Computed values

Compound; Case; Functional; Remark; Result
amorphous In-Ga-Zn-O (In:Ga:Zn = 2:1:3); H on metal at an O vacancy holding two H (charge 0); LAK on r2SCAN geometries; "such values missed their lab check, which had only other elements; a learned potential made the glass"; size of the quadrupole coupling C_Q of ²H (mean over the 4 sites where it's bonded to 2 Zn) 0.067 MHz
a-InZnO (In:Zn = 1:1); H on metal at an O vacancy holding two H (charge 0); LAK on r2SCAN geometries; "such values missed their lab check, which had only other elements; a learned potential made the glass; some sites aren't minima in HSE06; some sites include a lasting rearrangement of the glass"; "size of the quadrupole coupling C_Q of ²H (mean over 14 sites) 0.059 MHz; size of the quadrupole coupling C_Q of ²H (lowest of 14 sites) 0.038 MHz; size of the quadrupole coupling C_Q of ²H (highest of 14 sites) 0.094 MHz; scatter (1σ) of the size of the quadrupole coupling C_Q of ²H (over 14 sites) 0.015 MHz; size of the quadrupole coupling C_Q of ²H (mean over the 5 sites where it's bonded to 2 In) 0.065 MHz; size of the quadrupole coupling C_Q of ²H (mean over the 3 sites where it's bonded to 3 In) 0.051 MHz"
a-GaZnO (Ga:Zn = 5:1); hydroxyl's H at interstitial H (charge +1); r²SCAN; "such values missed their lab check, which had only other elements; a learned potential made the glass; some sites include a lasting rearrangement of the glass"; size of the quadrupole coupling C_Q of ²H (mean over the 4 sites where its O is bonded to 1 Ga and 1 Zn) 0.229 MHz
a-GaZnO (Ga:Zn = 1:2); "H on metal at an O vacancy holding one H (charge -1; with two electrons trapped on metals)"; r²SCAN; "such values missed their lab check, which had only other elements; a learned potential made the glass; some sites may ionize in a larger cell; some sites include a lasting rearrangement of the glass; most sites are probably less stable than at charge +1"; "size of the quadrupole coupling C_Q of ²H (mean over 23 sites) 0.067 MHz; size of the quadrupole coupling C_Q of ²H (lowest of 23 sites) 0.028 MHz; size of the quadrupole coupling C_Q of ²H (highest of 23 sites) 0.089 MHz; scatter (1σ) of the size of the quadrupole coupling C_Q of ²H (over 23 sites) 0.014 MHz; size of the quadrupole coupling C_Q of ²H (mean over the 5 sites where it's bonded to 1 Ga) 0.077 MHz; size of the quadrupole coupling C_Q of ²H (mean over the 5 sites where it's bonded to 1 Ga and 1 Zn) 0.078 MHz"